First-principles data

Ge1 Te1 in Ibam, ultrathin sheet, 2 layers thick; rev-vdW-DF2; mean NN distance: 2.770 Å; vertical distance between the top and bottom atoms: 10.39 Å; mean spacing of neighbouring layers: 6.898 Å